* MnMgF6 (P-31c): r²SCAN+U mean spins with what they induce (Mn) 3 μB
* Fe2LaC2 (Fddd): r2SCAN (remark: With all its spins parallel, the crystal lies 2.3 meV per spin above this order in r2SCAN, which is far less than in the model. So its spins don't follow the model, and none of these values can be relied on) mean spins with what they induce (Fe) 0.90 μB